[HSE] YMn2SnSi (space group Cmcm, No. 63): density of states within about 0.4 eV of the Fermi level = 0.268 states/eV per atom, spin polarisation near the Fermi level = -30.56 %, highest zone-centre vibration of the computed cell = 363.8 cm⁻¹, largest spin moment on one atom = 4.157 μB
[SOGGA] ZrAgZnIn (space group Cmm2, No. 35): density of states within about 0.4 eV of the Fermi level = 0.456 states/eV per atom
[HSEsol+SOC] Ba3Sc2ZrO9 (space group P-3m1, No. 164), (11-20) biaxial strain, ε_∥ = +4.5%, ε_⊥ = 0: density of states within about 0.4 eV of the Fermi level = 0.579 states/eV per atom, energy relative to the unstrained cell = 54.57 meV/atom, mean in-plane stress, positive in tension = 12.16 GPa
[HISS] Ba2Ca6ZnAg3 (space group I4mm, No. 107): density of states within about 0.4 eV of the Fermi level = 0.727 states/eV per atom, energy of mixing from BaCa3Zn2 and BaCa3Ag2 in the P4mm structure = 2.373 meV/atom
[rVV10] WVMo2S8 (space group P-6m2, No. 187): density of states within about 0.4 eV of the Fermi level = 0.146 states/eV per atom, spin polarisation near the Fermi level = -33.13 %, shear modulus (Hill average) = 34.18 GPa, Young's modulus (Hill average) = 85.37 GPa, elastic constant C11 = 202.7 GPa, elastic constant C12 = 54.40 GPa
[GGA-PBEsol] Ga2PN (space group P4/mmm, No. 123): density of states within about 0.4 eV of the Fermi level = 0.391 states/eV per atom, highest zone-centre vibration of the computed cell = 401.9 cm⁻¹
[GGA-PBEsol] HfZr7Si4 (space group Amm2): density of states within about 0.4 eV of the Fermi level = 0.571 states/eV per atom, shear modulus (Hill average) = 93.79 GPa, Young's modulus (Hill average) = 228.8 GPa, highest zone-centre vibration of the computed cell = 340.3 cm⁻¹, energy of mixing from Hf2Si and Zr2Si in the I4/mcm structure = 0.800 meV/atom, Poisson's ratio (Hill average) = 0.220
[rVV10] WTi3SSe7 (space group P3m1, No. 156), at the lattice parameters of WMo3SSe7: density of states within about 0.4 eV of the Fermi level = 0.411 states/eV per atom
[r2SCAN+rVV10] ZrMoS4 (space group Pmmn, No. 59): density of states within about 0.4 eV of the Fermi level = 0.542 states/eV per atom
[GGA-PBEsol] Al3GaN2AsSb (space group Pmm2): density of states within about 0.4 eV of the Fermi level = 0.176 states/eV per atom, highest zone-centre vibration of the computed cell = 753.5 cm⁻¹
[MS2] MgHgSe2 (space group P4/mmm): density of states within about 0.4 eV of the Fermi level = 0.226 states/eV per atom
[SOGGA11] Ni2Pt (space group P-3m1, No. 164): density of states within about 0.4 eV of the Fermi level = 1.601 states/eV per atom, spin polarisation near the Fermi level = -60.97 %, largest spin moment on one atom = 0.763 μB
[GGA-PBEsol] Y2ZrTaAs2 (space group Immm): density of states within about 0.4 eV of the Fermi level = 0.737 states/eV per atom, highest zone-centre vibration of the computed cell = 243.9 cm⁻¹, energy of mixing from YZrAs and YTaAs in the I4/mmm structure = 16.29 meV/atom
[HSE] Sc2SiGe (space group Pm): density of states within about 0.4 eV of the Fermi level = 0.387 states/eV per atom, highest zone-centre vibration of the computed cell = 359.3 cm⁻¹, energy of mixing from ScSi and ScGe in the Cmcm structure = 7.970 meV/atom
[HSE] VNi5 (space group Cmmm, No. 65) (remark: doubtful: the cells may be in different spin or electronic states, so their differences needn't come from the stated change): density of states within about 0.4 eV of the Fermi level = 0.605 states/eV per atom
[GGA-PBEsol] ordered ZrVSn0.5Ge0.5 (space group Imma, No. 74): density of states within about 0.4 eV of the Fermi level = 0.566 states/eV per atom, highest zone-centre vibration of the computed cell = 294.4 cm⁻¹, energy of mixing from ZrVSn and ZrVGe in the P4/nmm structure = 29.98 meV/atom
[optB88-vdW] Pt5Sn (space group P-1, No. 2): density of states within about 0.4 eV of the Fermi level = 0.800 states/eV per atom
[GGA-PBEsol] Y3AlSe2 (space group C2/m): density of states within about 0.4 eV of the Fermi level = 0.288 states/eV per atom, highest zone-centre vibration of the computed cell = 301.5 cm⁻¹
[HSE] TaNb2C3 (space group P-62c): density of states within about 0.4 eV of the Fermi level = 0.368 states/eV per atom, highest zone-centre vibration of the computed cell = 829.4 cm⁻¹
[HSE] MgLaY (space group I4mm, No. 107), +2.25% shear deformation between [110] and [001]: density of states within about 0.4 eV of the Fermi level = 0.988 states/eV per atom, energy relative to the unstrained cell = 1.665 meV/atom, shear stress = 0.763 GPa
[AM05] Au4In7Pd (space group P-43m, No. 215): density of states within about 0.4 eV of the Fermi level = 0.411 states/eV per atom
[GGA-PBEsol] RuNi3Si8 (space group Pm-3m, No. 221), +2.4% biaxial strain parallel to (001): density of states within about 0.4 eV of the Fermi level = 0.251 states/eV per atom, mean in-plane stress, positive in tension = 3.846 GPa
[SCAN+rVV10] AlAu (space group P-3m1, No. 164), 4/4 superlattice (remark: doubtful): density of states within about 0.4 eV of the Fermi level = 0.300 states/eV per atom
[optPBE-vdW] VPd (space group P4/nmm, No. 129): density of states within about 0.4 eV of the Fermi level = 1.096 states/eV per atom